Computed values

crystal	system	theory	remark	log10 of the net rate per site in s⁻¹ at 150 °C, ignoring competing reactions	log10 of the net rate per site in s⁻¹ at 250 °C, ignoring competing reactions	log10 of the net rate per site in s⁻¹ at 350 °C, ignoring competing reactions
amorphous SiO₂ surface bearing 4.1 OH groups per nm²	reaction O-H* + AlCl3 → O-AlCl2* + HCl at a full inhibitor layer of (dimethylamino)trimethylsilane (bound by SiMe3(NMe2) + H* → SiC3H9* + C2H7N; 2.8 per nm²), 1.45 nm² surface unit cell, gas-phase pressure of 10 Pa	transition-state theory on ωB97M-V//r2SCAN+rVV10	not checked against measurements; one patch of a glass that a learned potential made; the slab has a lower form; with estimated vibrations	-4.2	-3.5	-2.9